Crystal, Space group, System, Method, Result
Na2Ga2SeTe3, Fmm2, on the lattice of In2Ga2SeTe3, DFT (PBEsol), mean distance to the nearest neighbour 2.736 Å; mean distance from the Na site to its 10 nearest neighbours 3.408 Å
Fe2CoPd, Cmmm, "+1.5% biaxial strain in the (001) plane, other dimensions held", DFT (PBEsol), mean distance to the nearest neighbour 2.452 Å; shortest distance from Pd to its first shell of neighbours 2.624 Å; longest distance from Pd to its first shell of neighbours 3.212 Å
Mn2P2O7, C2/m, on the lattice of Co2P2O7, r2SCAN meta-GGA, mean distance to the nearest neighbour 1.615 Å; mean distance from the Mn site to its 6 nearest neighbours 2.138 Å
Al6GaNAs6, Cm, "+2.4% [100] uniaxial strain, lateral dimensions fixed", r2SCAN meta-GGA, mean distance to the nearest neighbour 2.313 Å; shortest distance from N to its first shell of neighbours 1.933 Å; longest distance from N to its first shell of neighbours 2.196 Å
zinc monosulfide (ZnS), P63mc, "(0001) in-plane biaxial strain of +3%, no out-of-plane cell relaxation", r2SCAN meta-GGA, mean distance to the nearest neighbour 2.361 Å; shortest distance from Zn to its first shell of neighbours 2.359 Å; longest distance from Zn to its first shell of neighbours 2.389 Å
SnPd2S6, C2/m, with the lattice vectors of Pd2GeS6, r²SCAN+D3(BJ), mean distance to the nearest neighbour 2.384 Å; mean distance from the Sn site to its 6 nearest neighbours 2.517 Å
Sn2In3Ni4Sb, P3m1, with the lattice vectors of Pd4In3Sn2Sb, r2SCAN meta-GGA, mean distance to the nearest neighbour 2.651 Å; mean distance from the Ni site to its 8 nearest neighbours 2.762 Å
Sn2Eu3Se2Te3, C2/m, with the lattice vectors of Cd3Sn2Se2Te3, DFT (PBEsol), mean distance to the nearest neighbour 2.916 Å; mean distance from the Eu site to its 6 nearest neighbours 2.980 Å